r2SCAN molecular dynamics gives the recoil ejection of NH2 from the surface of Si3N4(0001) (β phase, NH2 coverage: 6.0 nm⁻², NH coverage: 6.0 nm⁻²) (T = 0 K, supercell area 1.50 nm², outward normal recoil of the whole NH2 species, with its N atom 0.86 Å deeper than the topmost atom and 1 N–Si bond to the surface) (remark: not checked against measurements; the threshold for a recoil of one of its atoms alone could be quite different) a threshold recoil energy of 5.43 eV and a ratio of the threshold recoil energy to the frozen-atom removal energy of 1.13.